Ir2FeTi3 (space group P4/mmm) was studied in r2SCAN+rVV10, where its formation enthalpy equals -0.69 eV/atom. Within DFT (PBEsol), ZrMnGe2 (space group P4/nmm) is found to have a formation enthalpy of -0.56 eV/atom. Within DFT-LDA, a sheet of CrPS3Te (space group C2/m) (1 layer) (remark: doubtful: it includes the strain energy of another functional's geometry) is found to have a formation enthalpy of -0.26 eV/atom. Within r2SCAN meta-GGA, SnSi6C (space group Cm) is found to have a formation enthalpy of 0.22 eV/atom. Within DFT (PBEsol), Tl3TiTa4 (space group Cmmm) is found to have a formation enthalpy of 0.34 eV/atom. A sheet of ZrSnS3Se (space group Pmn21) (1 layer) was studied in r2SCAN+D3(BJ)-ATM, where its formation enthalpy equals -1.06 eV/atom. TaTi (space group P4/nmm) was studied in r2SCAN meta-GGA, where its formation enthalpy equals 0.09 eV/atom. Within RPA@r2SCAN, TeS (space group C2) is found to have a formation enthalpy of -0.03 eV/atom. As2Sb2Te2Se (space group P21/m) was studied in HSE06 hybrid DFT (remark: doubtful: it includes the strain energy of another functional's geometry), where its formation enthalpy equals 0.00 eV/atom. Within vdW-DF-C09, Ca2MoN3 (space group P-1) (remark: doubtful: it includes the strain energy of another functional's geometry) is found to have a formation enthalpy of -1.33 eV/atom. Within DFT (PBEsol), Ti5Co6Cu (space group Immm) is found to have a formation enthalpy of -0.37 eV/atom. Within rev-vdW-DF2, V3Te4Se2 (space group Cm) is found to have a formation enthalpy of -0.45 eV/atom. AgGaSTe (space group I212121) was studied in DFT-LDA (remark: doubtful: it includes the strain energy of another functional's geometry), where its formation enthalpy equals -0.34 eV/atom. CoFe7 (space group Fm-3m) was studied in MACE-MPA-0 (machine-learned potential), where its formation enthalpy equals 0.11 eV/atom. La6SbTe3S2 (space group C2/m) was studied in DFT (PBEsol), where its formation enthalpy equals -1.75 eV/atom. Within r2SCAN meta-GGA, Sc3SiN (space group P4/mbm) is found to have a formation enthalpy of -1.27 eV/atom. Sc3RhGaAl2Ge2 (space group Amm2) was studied in HSE06 hybrid DFT, where its formation enthalpy equals -0.97 eV/atom. Within HSE06 hybrid DFT, MgSc2GeO6 (space group R3) is found to have a formation enthalpy of -2.93 eV/atom. Within PET-MAD-S 1.6 (machine-learned potential), CdBeGe2As4 (space group I-4) is found to have a formation enthalpy of -0.16 eV/atom. Within r2SCAN+rVV10, In8Ag (space group I4/mmm) (remark: doubtful: it includes the strain energy of another functional's geometry) is found to have a formation enthalpy of 0.02 eV/atom. Within HSE06 hybrid DFT, AgTi3S6 (space group R-3) (remark: doubtful: it includes the strain energy of another functional's geometry) is found to have a formation enthalpy of -1.31 eV/atom. KNa2YBr6 (space group R3) was studied in HSE06 hybrid DFT, where its formation enthalpy equals -1.97 eV/atom. CdZn3S4 (space group Pmn21) was studied in r2SCAN meta-GGA, where its formation enthalpy equals -0.91 eV/atom. Within BEEF-vdW, Ni3FeP2 (space group C2/c) (remark: doubtful: it includes the strain energy of another functional's geometry) is found to have a formation enthalpy of -0.45 eV/atom. Ni2HfGe2 (space group I4/mmm) was studied in SevenNet-0 (machine-learned potential), where its formation enthalpy equals -0.50 eV/atom. SbAsSSe2 (space group Cm) was studied in PET-OMat-S+D3(BJ) (machine-learned potential), where its formation enthalpy equals -0.23 eV/atom. ZnYPS (space group R-3m) was studied in r2SCAN+D3(BJ)-ATM, where its formation enthalpy equals -1.41 eV/atom. Within DFT (PBEsol), Al7P4Sb2As (space group P1) is found to have a formation enthalpy of -0.39 eV/atom. Within HSE06 hybrid DFT, Al4MoTi (space group Imma) (remark: doubtful: it includes the strain energy of another functional's geometry) is found to have a formation enthalpy of -0.35 eV/atom. Within r2SCAN meta-GGA, Mo2Ti3C5 (space group C2/m) is found to have a formation enthalpy of -0.68 eV/atom. Within HSE06 hybrid DFT, Sr3SiO5 (space group P4/ncc) is found to have a formation enthalpy of -3.04 eV/atom. Within r2SCAN+SOC, Ag2SbS3 (space group Imm2) is found to have a formation enthalpy of -0.18 eV/atom.